gas-phase reaction [MgF2]2 → 2 MgF2
functional: a collision-limit estimate on ωB97M-V//PBE0-D3(BJ)
remark: not checked against measurements
log10 of an upper bound on the high-pressure rate constant in s⁻¹ (200 °C): -10.3
log10 of an upper bound on the high-pressure rate constant in s⁻¹ (300 °C): -5.5
log10 of an upper bound on the high-pressure rate constant in s⁻¹ (400 °C): -2.2

gas-phase reaction Al(iPr-fmd)3 → Al(iPr-fmd)2 + iPr-fmd, iPr-fmd: N,N'-diisopropylformamidinato
functional: a collision-limit estimate on ωB97M(2)//PBE0-D3(BJ)
remark: not checked against measurements
log10 of an upper bound on the high-pressure rate constant in s⁻¹ (200 °C): -29.8
log10 of an upper bound on the high-pressure rate constant in s⁻¹ (300 °C): -20.6
log10 of an upper bound on the high-pressure rate constant in s⁻¹ (400 °C): -14.1

gas-phase reaction MoCl5(thf) → MoCl5 + THF, thf: tetrahydrofuran
functional: a collision-limit estimate on r²SCAN-D4//PBE0-D3(BJ)
remark: not checked against measurements
log10 of an upper bound on the high-pressure rate constant in s⁻¹ (200 °C): 9.5
log10 of an upper bound on the high-pressure rate constant in s⁻¹ (300 °C): 11.1
log10 of an upper bound on the high-pressure rate constant in s⁻¹ (400 °C): 12.2

gas-phase reaction [InMe2(OtBu)]2 → 2 InMe2(OtBu)
functional: a collision-limit estimate on ωB97M-V//PBE0-D3(BJ)
remark: not checked against measurements
log10 of an upper bound on the high-pressure rate constant in s⁻¹ (200 °C): -3.6
log10 of an upper bound on the high-pressure rate constant in s⁻¹ (300 °C): 0.6
log10 of an upper bound on the high-pressure rate constant in s⁻¹ (400 °C): 3.6

gas-phase reaction Mo(PF3)5 → Mo(PF3)4 + PF3
functional: a collision-limit estimate on PBE0-D3(BJ)
remark: not checked against measurements
log10 of an upper bound on the high-pressure rate constant in s⁻¹ (200 °C): -0.5
log10 of an upper bound on the high-pressure rate constant in s⁻¹ (300 °C): 2.7
log10 of an upper bound on the high-pressure rate constant in s⁻¹ (400 °C): 5.0

gas-phase reaction InCl2(StBu) → InCl2 + StBu
functional: a collision-limit estimate on PBE0-D3(BJ)
remark: not checked against measurements
log10 of an upper bound on the high-pressure rate constant in s⁻¹ (200 °C): -10.9
log10 of an upper bound on the high-pressure rate constant in s⁻¹ (300 °C): -5.5
log10 of an upper bound on the high-pressure rate constant in s⁻¹ (400 °C): -1.8

the gas-phase reaction CoCl2(NHMe2) → CoCl2 + HNMe2
functional: a collision-limit estimate on r²SCAN-D4//PBE0-D3(BJ)
remark: not checked against measurements
log10 of an upper bound on the high-pressure rate constant in s⁻¹ (200 °C): 3.6
log10 of an upper bound on the high-pressure rate constant in s⁻¹ (300 °C): 6.0
log10 of an upper bound on the high-pressure rate constant in s⁻¹ (400 °C): 7.7

gas-phase reaction NbCl5(OMe2) → NbCl5 + Me2O
functional: a collision-limit estimate on r²SCAN-D4//PBE0-D3(BJ)
remark: not checked against measurements
log10 of an upper bound on the high-pressure rate constant in s⁻¹ (200 °C): 10.4
log10 of an upper bound on the high-pressure rate constant in s⁻¹ (300 °C): 11.7
log10 of an upper bound on the high-pressure rate constant in s⁻¹ (400 °C): 12.5

gas-phase reaction [Ca(OH)2]2 → 2 Ca(OH)2
functional: a collision-limit estimate on CCSD(T)//PBE0-D3(BJ)
remark: not checked against measurements
log10 of an upper bound on the high-pressure rate constant in s⁻¹ (200 °C): -11.8
log10 of an upper bound on the high-pressure rate constant in s⁻¹ (300 °C): -6.8
log10 of an upper bound on the high-pressure rate constant in s⁻¹ (400 °C): -3.3

gas-phase reaction ZrCl3(OAc) → ZrCl3 + OAc
functional: a collision-limit estimate on r²SCAN-D4//PBE0-D3(BJ)
remark: not checked against measurements
log10 of an upper bound on the high-pressure rate constant in s⁻¹ (200 °C): -34.7
log10 of an upper bound on the high-pressure rate constant in s⁻¹ (300 °C): -25.3
log10 of an upper bound on the high-pressure rate constant in s⁻¹ (400 °C): -18.8

gas-phase reaction [Sr(OEt)2]2 → 2 Sr(OEt)2
functional: a collision-limit estimate on CCSD(T)//PBE0-D3(BJ)
remark: not checked against measurements
log10 of an upper bound on the high-pressure rate constant in s⁻¹ (200 °C): -8.7
log10 of an upper bound on the high-pressure rate constant in s⁻¹ (300 °C): -3.6
log10 of an upper bound on the high-pressure rate constant in s⁻¹ (400 °C): 0.0

gas-phase reaction ZrCl(NMe2)3 → ZrCl(NMe2)2 + NMe2
functional: a collision-limit estimate on ωB97M(2)//PBE0-D3(BJ)
remark: not checked against measurements
log10 of an upper bound on the high-pressure rate constant in s⁻¹ (200 °C): -22.0
log10 of an upper bound on the high-pressure rate constant in s⁻¹ (300 °C): -14.7
log10 of an upper bound on the high-pressure rate constant in s⁻¹ (400 °C): -9.5

gas-phase reaction GaBr3(NHMe2) → GaBr3 + HNMe2
functional: a collision-limit estimate on r²SCAN-D4//PBE0-D3(BJ)
remark: not checked against measurements
log10 of an upper bound on the high-pressure rate constant in s⁻¹ (200 °C): 2.5
log10 of an upper bound on the high-pressure rate constant in s⁻¹ (300 °C): 5.3
log10 of an upper bound on the high-pressure rate constant in s⁻¹ (400 °C): 7.3

gas-phase reaction SiEt3 → SiEt2 + Et
functional: a collision-limit estimate on PBE0-D3(BJ)
remark: not checked against measurements
log10 of an upper bound on the high-pressure rate constant in s⁻¹ (200 °C): -8.9
log10 of an upper bound on the high-pressure rate constant in s⁻¹ (300 °C): -3.9
log10 of an upper bound on the high-pressure rate constant in s⁻¹ (400 °C): -0.4

gas-phase reaction Zn(hfac)2 → Zn(hfac) + hfac, hfac: hexafluoroacetylacetonato
functional: a collision-limit estimate on r²SCAN-D4//PBE0-D3(BJ)
remark: not checked against measurements
log10 of an upper bound on the high-pressure rate constant in s⁻¹ (200 °C): -25.7
log10 of an upper bound on the high-pressure rate constant in s⁻¹ (300 °C): -17.4
log10 of an upper bound on the high-pressure rate constant in s⁻¹ (400 °C): -11.5

the gas-phase reaction Al(guan)3 → Al(guan)2 + guan, guan: N,N'-diisopropyl-2-dimethylamidoguanidinato
functional: a collision-limit estimate on ωB97M(2)//PBE0-D3(BJ)
remark: not checked against measurements
log10 of an upper bound on the high-pressure rate constant in s⁻¹ (200 °C): -25.3
log10 of an upper bound on the high-pressure rate constant in s⁻¹ (300 °C): -16.9
log10 of an upper bound on the high-pressure rate constant in s⁻¹ (400 °C): -11.1

gas-phase reaction SbCl3(SMe2) → SbCl3 + Me2S
functional: a collision-limit estimate on r²SCAN-D4//PBE0-D3(BJ)
remark: not checked against measurements; at the collision or kT/h limit
log10 of an upper bound on the high-pressure rate constant in s⁻¹ (200 °C): 13.0

the gas-phase reaction [PbBr2]2 → 2 PbBr2
functional: a collision-limit estimate on r²SCAN-D4//PBE0-D3(BJ)
remark: not checked against measurements
log10 of an upper bound on the high-pressure rate constant in s⁻¹ (200 °C): 5.7
log10 of an upper bound on the high-pressure rate constant in s⁻¹ (300 °C): 8.0
log10 of an upper bound on the high-pressure rate constant in s⁻¹ (400 °C): 9.7

the gas-phase reaction BH2(OEt) → BH2 + OEt
functional: a collision-limit estimate on CCSD(T)//PBE0-D3(BJ)
remark: not checked against measurements
log10 of an upper bound on the high-pressure rate constant in s⁻¹ (200 °C): -45.9
log10 of an upper bound on the high-pressure rate constant in s⁻¹ (300 °C): -34.5
log10 of an upper bound on the high-pressure rate constant in s⁻¹ (400 °C): -26.5

gas-phase reaction IrF5 → IrF4 + F
functional: a collision-limit estimate on r²SCAN-D4//PBE0-D3(BJ)
remark: not checked against measurements
log10 of an upper bound on the high-pressure rate constant in s⁻¹ (200 °C): -5.8
log10 of an upper bound on the high-pressure rate constant in s⁻¹ (300 °C): -1.9
log10 of an upper bound on the high-pressure rate constant in s⁻¹ (400 °C): 0.8

gas-phase reaction SiH3(OMe) → SiH3 + OMe
functional: a collision-limit estimate on ωB97M(2)//PBE0-D3(BJ)
remark: not checked against measurements
log10 of an upper bound on the high-pressure rate constant in s⁻¹ (200 °C): -32.8
log10 of an upper bound on the high-pressure rate constant in s⁻¹ (300 °C): -23.9
log10 of an upper bound on the high-pressure rate constant in s⁻¹ (400 °C): -17.7

gas-phase reaction TiCl4(py) → TiCl4 + pyridine, py: pyridine
functional: a collision-limit estimate on CCSD(T)//PBE0-D3(BJ)
remark: not checked against measurements
log10 of an upper bound on the high-pressure rate constant in s⁻¹ (200 °C): 10.6
log10 of an upper bound on the high-pressure rate constant in s⁻¹ (300 °C): 11.9
log10 of an upper bound on the high-pressure rate constant in s⁻¹ (400 °C): 12.8

the gas-phase reaction LaCp2Br → LaCp2 + Br
functional: a collision-limit estimate on CCSD(T)//PBE0-D3(BJ)
remark: not checked against measurements; a large T1 diagnostic
log10 of an upper bound on the high-pressure rate constant in s⁻¹ (200 °C): -36.5
log10 of an upper bound on the high-pressure rate constant in s⁻¹ (300 °C): -27.4
log10 of an upper bound on the high-pressure rate constant in s⁻¹ (400 °C): -21.0

gas-phase reaction SiCl3(NMe2) → SiCl2(NMe2) + Cl
functional: a collision-limit estimate on ωB97M-V//PBE0-D3(BJ)
remark: not checked against measurements
log10 of an upper bound on the high-pressure rate constant in s⁻¹ (200 °C): -34.4
log10 of an upper bound on the high-pressure rate constant in s⁻¹ (300 °C): -25.4
log10 of an upper bound on the high-pressure rate constant in s⁻¹ (400 °C): -19.1

gas-phase reaction AsBr → As + Br
functional: a collision-limit estimate on PBE0-D3(BJ)
remark: not checked against measurements
log10 of an upper bound on the high-pressure rate constant in s⁻¹ (200 °C): -14.8
log10 of an upper bound on the high-pressure rate constant in s⁻¹ (300 °C): -9.7
log10 of an upper bound on the high-pressure rate constant in s⁻¹ (400 °C): -6.1

the gas-phase reaction MoF5(NHtBu) → MoF5 + NHtBu
functional: a collision-limit estimate on ωB97M-V//PBE0-D3(BJ)
remark: not checked against measurements; unsure, as CCSD(T) disagrees
log10 of an upper bound on the high-pressure rate constant in s⁻¹ (200 °C): -0.5
log10 of an upper bound on the high-pressure rate constant in s⁻¹ (300 °C): 3.2
log10 of an upper bound on the high-pressure rate constant in s⁻¹ (400 °C): 5.8

gas-phase reaction ScEt3 → ScEt2 + Et
functional: a collision-limit estimate on CCSD(T)//PBE0-D3(BJ)
remark: not checked against measurements
log10 of an upper bound on the high-pressure rate constant in s⁻¹ (200 °C): -13.6
log10 of an upper bound on the high-pressure rate constant in s⁻¹ (300 °C): -7.8
log10 of an upper bound on the high-pressure rate constant in s⁻¹ (400 °C): -3.8

the gas-phase reaction VO(OMe)3 → VO(OMe)2 + OMe
functional: a collision-limit estimate on r²SCAN-D4//PBE0-D3(BJ)
remark: not checked against measurements
log10 of an upper bound on the high-pressure rate constant in s⁻¹ (200 °C): -21.2
log10 of an upper bound on the high-pressure rate constant in s⁻¹ (300 °C): -14.1
log10 of an upper bound on the high-pressure rate constant in s⁻¹ (400 °C): -9.1

gas-phase reaction SiF3(NC4H8) → SiF3 + NC4H8, NC4H8: pyrrolidino
functional: a collision-limit estimate on PBE0-D3(BJ)
remark: not checked against measurements
log10 of an upper bound on the high-pressure rate constant in s⁻¹ (200 °C): -26.6
log10 of an upper bound on the high-pressure rate constant in s⁻¹ (300 °C): -18.5
log10 of an upper bound on the high-pressure rate constant in s⁻¹ (400 °C): -12.9

gas-phase reaction MoCl4(OiPr) → MoCl3(OiPr) + Cl
functional: a collision-limit estimate on r²SCAN-D4//PBE0-D3(BJ)
remark: not checked against measurements
log10 of an upper bound on the high-pressure rate constant in s⁻¹ (200 °C): -11.4
log10 of an upper bound on the high-pressure rate constant in s⁻¹ (300 °C): -6.5
log10 of an upper bound on the high-pressure rate constant in s⁻¹ (400 °C): -3.0

gas-phase reaction MoO2(Me-amd)2 → MoO(Me-amd)2 + O, Me-amd: N,N'-dimethylacetamidinato
functional: a collision-limit estimate on ωB97M-V//PBE0-D3(BJ)
remark: not checked against measurements; unsure, as CCSD(T) disagrees
log10 of an upper bound on the high-pressure rate constant in s⁻¹ (200 °C): -34.7
log10 of an upper bound on the high-pressure rate constant in s⁻¹ (300 °C): -25.7
log10 of an upper bound on the high-pressure rate constant in s⁻¹ (400 °C): -19.4

the gas-phase reaction Si(NMe2)3(iPr-amd) → Si(NMe2)3 + iPr-amd, iPr-amd: N,N'-diisopropylacetamidinato
functional: a collision-limit estimate on PBE0-D3(BJ)
remark: not checked against measurements
log10 of an upper bound on the high-pressure rate constant in s⁻¹ (200 °C): -19.4
log10 of an upper bound on the high-pressure rate constant in s⁻¹ (300 °C): -12.1
log10 of an upper bound on the high-pressure rate constant in s⁻¹ (400 °C): -7.0